Calculated properties

palladium diffusion along the CSL heterointerface of Rh(111) and O-terminated low-quartz SiO$_2$(0001) (near-coincidence 13:4 cell, rotated through 13.9°, SiO$_2$ layer under -1.5% and -1.5% in-plane strain) was studied in DFT-PBEsol (remark: the same calculation in r2SCAN missed its lab check; an idealized interface), where its activation enthalpy of diffusion in the [$\bar{1}$01] direction, including any defect formation enthalpy equals 2.63 eV, its activation enthalpy of diffusion in the [1$\bar{2}$1] direction, including any defect formation enthalpy equals 2.63 eV, its minimum activation energy over directions, referenced to bulk diffusion equals -1.31 eV and its lowest grain-boundary diffusion activation energy relative to bulk, including the segregation energy equals -1.82 eV.

Within DFT-r2SCAN, the Ti-H pair (Ti on Ru's site and interstitial H) in Ru (space group P63/mmc) (96-site supercell, 4.28 Å apart, sharing 1 host neighbour, H beside 6 Ru) is found to have a change in relaxation volume upon pair formation of -0.1 Å³, a maximum displacement d$_{max}$ of the host atoms of 0.04 angstrom, a Bader charge on Ti of 1.43 e, a nearest Ti–Ru separation of 2.66 angstrom, an off-center displacement of Ti of 0.00 angstrom and a Bader charge on H of -0.20 e.

Within DFT-r2SCAN, O migration by the interstitial mechanism in W2C (space group P-31m) (at the highest saddle for diffusion within the (001) plane, O next to 6 W and 2 C) is found to have a ħω of O (softer of two modes perpendicular to the path, fixed host) of 52 meV and a higher vibrational energy ħω of O perpendicular to the migration path (host atoms fixed) of 73 meV.

Within optB88-vdW//rev-vdW-DF2, the reaction Ir(CH2CHCHCH2)(Cp)* → Ir(CH2CHCCH2)(Cp)* + H* on Ir(111) precovered with 1.9 (Cp) per nm² (slab area 1.61 × 10⁻¹⁴ cm² per cell) (remark: the same calculation in rev-vdW-DF2 missed its lab check on clean surfaces' barriers; the layer has a lower arrangement that the search missed; it binds differently on the clean surface) is found to have a transition-state energy relative to that on the clean surface, both referenced to the gas phase of 0.07 eV.

Within r2SCAN+rVV10//rev-vdW-DF2, AlH$_3$(N(CH$_3$)$_3$) adsorbed on Al-terminated Ni$_2$Al$_3$(10$\bar{1}$1) (remark: the same calculation in rev-vdW-DF2 missed its lab check) is found to have a ΔE$_{ads}$ (negative for stable adsorption) of -2.41 eV and a ΔE$_f$ [Al(s), CH$_4$(g), NH$_3$(g), H$_2$(g) reference] of 0.52 eV.

Within RPBE on rescaled PBEsol geometries, the B step (close-packed, with a triangular microfacet) on the (111) surface of Ni (space group Fm-3m) (unreconstructed, one layer high, from the vicinal (221) surface with terraces 7.1 Å wide) (remark: the same calculation in r2SCAN+rVV10 missed its lab check) is found to have a step energy per repeat unit along the edge of 333 meV and a ledge energy per unit length of 132.6 meV/Å.

Within r2SCAN molecular dynamics, the recoil ejection of NH3 from the surface of GaN(0001) with 0.75 ML NH$_2$ and 0.25 ML NH$_3$ on top Ga sites (recoil: 2.521 eV to whole NH$_3$, direction: outward normal, surface attachment: 1 N-Ga bond, depth of group's N below highest atom: 0.55 Å, cell: 1.05 nm², temperature: 0 K, one trajectory) (remark: may be off, as the trajectory didn't conserve energy well) is found to have a displacement of the most displaced slab atom as the departing NH$_3$ clears the surface of 0.77 angstrom.

A substitutional Ag atom in diamond (C) (charge +1, spin 1, about C3v symmetry, nucleus: Ag with 12 C at 1.89 to 2.59 Å, part of the defect, 1.89 Å from the atom with the most spin) was studied in PBEsol on HSE06 geometries (remark: transition-metal guests' couplings missed their lab check; the orbital term is left out, and may be large), where its (A$_∥$ − A$_{iso}$)/2 for ¹⁰⁷Ag equals 19.6 MHz.

Within B3LYP-D4/C-PCM, TS1 for Si–N bond cleavage in SiF$_3$–NHSiH$_3$ (silicon nitride cluster model) by HF$_2$⁻ in water (1 further explicit water, etchant at 1 mol/L, associative path; at this point: Si-F forms) (remark: the vibrations don't confirm a saddle) is found to have a distance between the central Si and the leaving N of 1.663 angstrom, a magnitude of the unstable-mode frequency of 30 1/cm, an interatomic distance r(Si-F) for the developing bond of 3.201 angstrom and a forming bond–leaving group bond angle of 61 degrees.

A pair made of substitutional Mg on the Si site and substitutional Cl on the C site in 4H-SiC (4H polytype, charge 0, spin 1/2, on the hexagonal site of C and the quasi-cubic site of Si, about C1 symmetry, nucleus: Mg with 3 C at 2.02 to 2.03 Å and 1 Cl at 2.32 Å, part of the defect, 3.87 Å from the atom with the most spin) was studied in DD-PBE0 on HSE06 geometries (remark: the isotropic part lacks core polarization), where its ²⁵Mg isotropic hyperfine coupling constant equals 0.04 MHz and its anisotropic ²⁵Mg hyperfine coupling constant b (A∥ = a + 2b) equals -0.07 MHz.

Within r2SCAN on HSE06 geometries, Rh on Ga's site in InGaZnO4 (space group P2/m) (Ga and Zn ordered in rows, charge -1, spin 1/2, about Cs symmetry, nucleus: O with 1 Ga at 1.81 Å, 2 Zn at 1.95 to 2.19 Å and 1 Rh at 2.09 Å, 2.09 Å from the atom with the most spin, mean of 2 alike) (remark: in a test radical the isotropic part was over 25% off the all-electron value) is found to have a ¹⁷O hyperfine coupling (A$_{xx}$ + A$_{yy}$ + A$_{zz}$)/3 of -3.73 MHz and a ¹⁷O dipolar hyperfine coupling T (A∥ = a$_{iso}$ + 2T) of -5.35 MHz.

Within HSE06 on r2SCAN geometries, a Ga atom (with a share of the trapped electrons; neighbours O at 1.90, 2.00 and 2.06 Å; H at 1.79 Å; nearest metal In at 2.75 Å; 1.5 Å from the defect) at an O vacancy holding one H (charge -1; as H on metal; the missing O was bonded to 2 In and 1 Ga; nearest metals Ga at 1.5 Å, In at 2.0 Å, In at 2.6 Å, In at 3.2 Å and Ga at 3.2 Å) in amorphous InGaO_x (In/Ga = 2/1) (remark: such values missed their lab check; a learned potential made the glass; it may ionize in a larger cell; metals trap two of the electrons, and in HSE06 such forms are almost never as stable as charge +1) is found to have a ⁷¹Ga NMR quadrupolar coupling parameter C_Q of -13.3 MHz and an electric field gradient asymmetry parameter of 0.43.

a Si vacancy near the interface of Si3N4 on Si(111) (7.0 Å into the Si from interface 1, at a site bonded to 4 Si) was studied in TASK (remark: one site in one model; one charge is only metastable; a nearby site is lower; a lower state of another sort isn't counted; not converged with the cell's size; the same calculation in HSE06 missed its lab check), where its (-1/-2) charge transition level above the Si VBM equals 1.02 eV.

monolayer Ga$_2$S$_2$Se in the α-In$_2$Se$_3$ structure with atomic sequence S–Ga–S–Ga–Se from bottom to top (reversed form (fourfold metal above) on the polar form's lattice, polar form being the one with its fourfold metal below) was studied in DFT-r2SCAN (remark: not checked against measurements), where its vacuum-aligned VBM (upper-side vacuum) equals -5.542 eV and its vacuum-aligned CBM (top-side vacuum reference) equals -3.233 eV.

An O vacancy (charge 0; 0.3 Å into the amorphous Si3N4 from the interface; nearest its centre are Si at 1.2 Å, Si at 1.5 Å and O at 2.0 Å) in a stack of SiO2 on Si3N4 was studied in PBEsol on HSE06 geometries (remark: atoms' shifts narrowly missed their lab check; one small model of the interface), where its initial-state N 1s BE shift due to the defect for the atom with the lower of 2 distinct values 2.8 Å from its center equals -0.09 eV, its initial-state N 1s BE shift due to the defect for the atom with the higher of 2 distinct values 2.8 Å from its center equals 0.14 eV, its defect-induced initial-state N 1s core-level shift for one atom 3.2 Å from the defect center equals 0.02 eV, its defect-induced initial-state O 1s core-level shift for one atom 3.2 Å from the defect center equals 0.06 eV, its initial-state ΔBE(Si 2p) due to the defect (single atom, 3rd highest ΔBE of 3 site types 3.5 Å from defect center) equals -0.14 eV and its initial-state contribution to the defect-induced Si 2p binding-energy shift ΔE$_B$ of an individual atom 3.5 Å from the defect center (algebraically 2nd highest of 3 distinct shifts at that distance) equals -0.06 eV.

Within binary-encounter-Bethe (BEB) theory on G0W0 levels//ωB97X-D3(BJ), gaseous WHCl4 (name: tetrachlorohydridotungsten) (remark: not checked against measurements) is found to have a total ionization cross section at an incident electron energy of 10 eV of 0.132 Å², a total ionization cross section at an incident electron energy of 12 eV of 0.478 Å², a total ionization cross section at an incident electron energy of 15 eV of 2.73 Å², a total ionization cross section at an incident electron energy of 20 eV of 7.63 Å², a total ionization cross section at an incident electron energy of 30 eV of 13.8 Å² and a total ionization cross section at an incident electron energy of 50 eV of 18.4 Å².